Simulation summary

Q: What does r2SCAN+rVV10 give for a wurtzite-phase Al$_{0.67}$Sc$_{0.33}$N(0001) layer between two molybdenum (110) contacts held at the same potential (8 cation planes thick, ordered alloy with zigzag chains of the rarer cation, bcc Mo strained to fit the film, single domain, with 1/3 O added for each outermost cation at its top interface, polarized toward the top interface, at the interface that the polarization points away from) (remark: not checked against measurements; an interface reacted)?
A: The number of contacts per unit area between film Sc and electrode Mo atoms is 15.7 per nm², the shortest Sc(film)–Mo(electrode) distance is 2.74 Å and the mean interfacial bond length between film Sc and electrode Mo is 3.28 Å.